Calculated properties

rev-vdW-DF2 run on A15 trichromium silicide, Ag incorporated on the Cr sublattice, substituted fraction x = 1/24 finished: density of electronic states g(E) within roughly 0.4 eV on either side of the Fermi level = 0.780 states/eV per atom